Calculated properties

Formula, System, Functional, Remark, Barrier for the wall to step through the defect (easier direction) [eV], Barrier for the wall to step through the defect (harder direction) [eV]
N substituting for O at the 180° domain wall on (010) in ferroelectric orthorhombic (Pca2_1) HfO2, "with the tetragonal pattern kept and the polar layers in register, at +1% biaxial strain across the polar axis, charge -1, defect at (0.25, 0.75, 0.25) of the non-polar parent's cell, 3-fold O site, one defect per 53 Å² of wall, wall moving with oxygen staying in its cation tetrahedron", LDA on r²SCAN+rVV10 geometries, "not checked against measurements; uncorrected for its images' field, which can attract the wall; may be far too low, as this method favours a form midway through the step", 0.009, 0.011